* amorphous HfO2 with 6.7 OH/nm², reaction Hf(NMe2)4 → HfC8H24N4(H)* (in which the surface's O-H bond parts, with what it took from the surface in brackets; Hf(NMe2)4 = tetrakis(dimethylamido)hafnium) at a full inhibitor layer of aniline (bound by aniline + OH* → C6H6N* + H2O; 4.2 per nm²), less one molecule per cell,, cell footprint 1.19 nm²: rev-vdW-DF2//r²SCAN+rVV10 (remark: not checked against measurements; from a constrained structure, not a true saddle; one patch of a glass that a learned potential made) transition-state energy relative to the separated reactants -0.62 eV, activation barrier relative to the adsorbed state 0.12 eV, shift of the transition-state energy by the inhibitor, inhibited less uninhibited surface, each at its best site 1.25 eV
* amorphous InGaZnO4 with 6.9 OH/nm², reaction O-[C3H9Si]* + MoO2Cl2 → O-MoO2Cl* + [C3H9Si]Cl at a full inhibitor layer of (dimethylamino)trimethylsilane (bound by SiMe3(NMe2) + H* → SiC3H9* + C2H7N; 3.4 per nm²), less one molecule per cell,, cell footprint 1.16 nm²: r²SCAN+rVV10 (remark: not checked against measurements; an unconfirmed saddle; one patch of a glass that a learned potential made; other bonds change too; the slab has a lower form) transition-state energy relative to the separated reactants 0.37 eV, activation barrier relative to the adsorbed state 1.78 eV
* amorphous SiO2 with 4.1 OH/nm², reaction O-[C5H13O2Si]* + Ru(EtCp)(dmpd) → O-Ru(EtCp)* + [C5H13O2Si]dmpd (Ru(EtCp)(dmpd) = (2,4-dimethylpentadienyl)(ethylcyclopentadienyl)ruthenium) at a full inhibitor layer of trimethoxy(propyl)silane (bound by Si(nPr)(OMe)3 + H* → SiC5H13O2* + CH4O; 2.8 per nm²), less one molecule per cell,, cell footprint 1.45 nm²: rev-vdW-DF2//r²SCAN+rVV10 (remark: not checked against measurements; a higher saddle may lie on the way; from a constrained structure, not a true saddle; one patch of a glass that a learned potential made; the slab has a lower form) transition-state energy relative to the separated reactants 2.14 eV, activation barrier relative to the adsorbed state 2.96 eV
* amorphous Al2O3 with 7.2 OH/nm², reaction O-[C3H9Si]* + MoCp2H2 → O-MoH(C5H5)2* + [C3H9Si]H (MoCp2H2 = bis(cyclopentadienyl)dihydridomolybdenum) at a full inhibitor layer of (dimethylamino)trimethylsilane (bound by SiMe3(NMe2) + H* → SiC3H9* + C2H7N; 2.7 per nm²), less one molecule per cell,, cell footprint 1.11 nm²: rev-vdW-DF2//r²SCAN+rVV10 (remark: not checked against measurements; from a constrained structure, not a true saddle; one patch of a glass that a learned potential made; the slab has a lower form) transition-state energy relative to the separated reactants 2.49 eV, activation barrier relative to the adsorbed state 3.26 eV